First-principles data

lanthanum borate (LaBO3) [Ama2] / DFT-HSE06 / calculated VBM–CBM gap 5.91 eV
Li5CrBr4Cl4 [Cmmm] / DFT-HSE06 / calculated VBM–CBM gap 3.30 eV